DFT results

According to r2SCAN on HSE06 geometries, Cl on O's site next to interstitial O in α-Al2O3 (R-3c) (charge 0, spin 1/2, about C1 symmetry, nucleus: Cl with 4 Al at 2.16 to 2.31 Å, part of the defect, 3.12 Å from the atom with the most spin) (remark: this charge is never the stable one) has a CQ(³⁵Cl) of 12.9 MHz and a Voronoi atomic spin population ρ of -0.003 electrons.

According to DD-PBE0 on HSE06 geometries, Cl on C's site next to vanadium (V, which isn't a vacancy) on Si's site in 4H-SiC (P63mc) (4H polytype, charge -1, spin 3/2, on the hexagonal site of C and the hexagonal site of Si, about Cs symmetry, nucleus: Cl with 2 Si at 2.19 to 2.20 Å and 1 V at 2.34 Å, part of the defect, 2.34 Å from the atom with the most spin) (remark: the sign means little, as η is near 1) has a CQ(³⁵Cl) of 20.1 MHz.

According to r2SCAN on HSE06 geometries, a complex of Cl on the O site and Fe on the Ga site in β-Ga2O3 (No. 12) (charge +1, spin 5/2, on the O site with 3 Ga at a mean 1.91 Å and the Ga site with 6 O at a mean 2.00 Å, about C1 symmetry, nucleus: Cl with 2 Ga at 2.27 to 2.40 Å and 1 Fe at 2.40 Å, part of the defect, 2.4 Å from the atom with the most spin) has a CQ(³⁵Cl) of -14.6 MHz and a Voronoi atomic spin population ρ of 0.068 electrons.